Calculated properties

| Formula | Space group | System | Functional | Remark | Result |
|---|---|---|---|---|---|
| TaW2N3 | R32 | +3% biaxial strain in the (0001) plane | r2SCAN | - | density of states within about 0.2 eV of the Fermi energy 0.471 states/eV per atom; strain energy 37.13 meV atom⁻¹; average in-plane stress (σ$_{xx}$ + σ$_{yy}$)/2 (tensile > 0) 18.30 GPa |
| rock-salt scandium arsenide | Fm$\bar{3}$m | -2% biaxial strain parallel to (001) | PBE | - | density of states within about 0.2 eV of the Fermi energy 0.135 states/eV per atom; strain energy 12.03 meV atom⁻¹; average in-plane stress (σ$_{xx}$ + σ$_{yy}$)/2 (tensile > 0) -4.834 GPa |
| ZrCoSi4 | Amm2 | on the lattice of ZrPtSi4 | PBE | - | density of states within about 0.2 eV of the Fermi energy 0.612 states/eV per atom |
| CsCl-type MgAu | - | - | PBEsol | - | density of states within about 0.2 eV of the Fermi energy 0.282 states/eV per atom; Fermi velocity averaged over the Fermi surface 13.43 10⁵ m/s |
| ZrTiN2 | R-3m | - | PBEsol | - | density of states within about 0.2 eV of the Fermi energy 0.375 states/eV per atom |
| L12 CuNi$_3$ | - | under 8 GPa pressure | PBE | doubtful | density of states within about 0.2 eV of the Fermi energy 1.163 states/eV per atom; spin polarization P close to the Fermi level -61.25 % |
| palladium nickel silicide PdNi$_3$Si$_4$ | Pm | uniaxially strained by +1.2% along [001] | PBEsol | - | density of states within about 0.2 eV of the Fermi energy 0.304 states/eV per atom; strain energy 0.553 meV atom⁻¹; uniaxial stress (+ tensile, − compressive) 1.478 GPa |
| CsCl-type CoSi | Pm-3m | - | r2SCAN | - | density of states within about 0.2 eV of the Fermi energy 0.317 states/eV per atom; Fermi velocity averaged over the Fermi surface 4.014 10⁵ m/s; spin polarization P close to the Fermi level -40.86 %; maximum local spin moment 0.982 Bohr magnetons |
| barium ruthenium lead oxide Ba$_2$RuPbO$_6$ | P4/mmm | uniaxially strained by +2.4% along [100] | PBE | doubtful | density of states within about 0.2 eV of the Fermi energy 0.163 states/eV per atom; spin polarization P close to the Fermi level -23.24 % |
| NbMoS4 | P-6m2 | - | PBE+D3(BJ) | - | density of states within about 0.2 eV of the Fermi energy 0.430 states/eV per atom |
| Ru$_2$RhPt intermetallic | P3m1 | uniaxially strained by -2.4% along [1$\bar{1}$00] | PBE | doubtful: the k-mesh, or the interpolation on it, may be too coarse | density of states within about 0.2 eV of the Fermi energy 1.200 states/eV per atom |
| ordered Si$_{0.5}$Ge$_{0.5}$ | P6$_3$/mmc | - | r2SCAN | - | density of states within about 0.2 eV of the Fermi energy 0.320 states/eV per atom; Fermi velocity averaged over the Fermi surface 12.42 10⁵ m/s |
| titanium tantalum oxide TiTaO$_4$ | Cmmm | - | MS2 | - | density of states within about 0.2 eV of the Fermi energy 0.447 states/eV per atom; spin polarization P close to the Fermi level 63.92 %; maximum local spin moment 0.474 Bohr magnetons |
| Cu$_2$InSn intermetallic | P4/mmm | - | WC | doubtful | density of states within about 0.2 eV of the Fermi energy 0.370 states/eV per atom |
| TaNbN2 | P-6m2 | - | WC | doubtful | density of states within about 0.2 eV of the Fermi energy 0.069 states/eV per atom |
| Cd4SnS3Te2 | I4mm | on the lattice of Pb4SnS3Te2 | r2SCAN | - | density of states within about 0.2 eV of the Fermi energy 0.100 states/eV per atom |